Calculated properties

Ti2NiPd5 [I4/mmm, no. 139] by MACE-MPA-0 (machine-learned potential) → shear modulus (Hill average) 96.41 GPa, Young's modulus (Hill average) 247.5 GPa, highest zone-centre vibration of the computed cell 250.5 cm⁻¹, energy of mixing from TiPd3 and TiNi3 in the Pm-3m structure 28.48 meV/atom, Poisson's ratio (Hill average) 0.284, longitudinal speed of sound in a polycrystal 5.728 km/s
La6Sc3PdIr11Sb9 [C222, no. 21] by PBEsol → density of states within about 0.4 eV of the Fermi level 0.639 states/eV per atom